Computed values

- BaAg2Al3 (P6/mmm): PET-OMat-S (machine-learned potential) Hill-averaged shear modulus GH 35.31 GPa, Hill Young's modulus EH 89.08 GPa, elastic modulus C11 95.75 GPa, elastic modulus C12 36.97 GPa, elastic modulus C13 44.13 GPa, elastic modulus C33 124.2 GPa
- In4Sb3Se (#121): SevenNet-0 (machine-learned potential) Hill-averaged shear modulus GH 8.41 GPa, Hill Young's modulus EH 23.25 GPa, elastic modulus C11 42.72 GPa, elastic modulus C12 28.66 GPa, elastic modulus C13 27.71 GPa, elastic modulus C33 43.80 GPa